Computed values

| Compound | System | Method | Effective coordination number of nitrogen | Mean bond distance of N to its bonded neighbours [Å] |
|---|---|---|---|---|
| layered hexagonal Al0.75Sc0.25N doped with 8.33 cat% La, held flat | εxx = εyy = -2% referred to the wurtzite phase's (0001) plane, one SQS realization, Al32Sc12La4N48 | r²SCAN+rVV10 | 3.0 | 1.855 |
| (Zn, Ti) co-doped layered hexagonal GaN with 12.5% Zn and 12.5% Ti on the cation sites, layers held flat | zero stress, one Ga36Zn6Ti6N48 special quasirandom structure (SQS) | r²SCAN+rVV10 | 3.7 | 1.959 |
| antipolar o-HfO2 (Pbca) doped with 12.5 cat.% V and with N on 6.25% of the anion sites | zero stress, one Hf28V4O60N4 special quasirandom structure (SQS) | r²SCAN+rVV10 | 1.0 | 1.634 |
| wurtzite Ga0.75Sc0.25N with Lu on 12.5% of the cation sites | stress-free, one quasi-random Ga30Sc12Lu6N48 cell | r²SCAN+rVV10 | 3.8 | 2.005 |
| zinc blende Al0.75Sc0.25N with B on 12.5% of the cation sites | stress-free, one quasi-random Al30Sc12B6N48 cell | r²SCAN+rVV10 | 3.1 | 1.817 |
| ZB AlN containing 12.5% magnesium and 12.5% titanium (cation basis) | zero stress, one Al36Mg6Ti6N48 special quasirandom structure (SQS) | r²SCAN+rVV10 | 3.9 | 1.911 |
| wurtzite AlN with Ca on 4.17% of the cation sites and Ti on 4.17% of the cation sites | stress-free, one quasi-random Al44Ca2Ti2N48 cell | r²SCAN+rVV10 | 3.9 | 1.897 |
| wurtzite GaN with Zn on 8.33% of the cation sites and Zr on 8.33% of the cation sites | stress-free, one quasi-random Ga40Zn4Zr4N48 cell | r²SCAN+rVV10 | 3.9 | 1.963 |